Calculated properties

Formula; Symmetry; Theory; Bulk modulus [GPa]
Hf5N4; I4/m; r2SCAN; 241
Cu2CdIn2Se5; C2221; r2SCAN; 59
cubic Ti3NbC4; Pm-3m; r2SCAN; 278
tetragonal Fe4Co5; I4/mmm; r2SCAN; 196
monoclinic CaGa4O7; C2/c; r2SCAN; 114
tetragonal Cd4Te2SeS; I-4; r2SCAN; 47
Li3Tl; Fm-3m; r2SCAN; 25
zircon-type ScPO4; I41/amd; r2SCAN; 171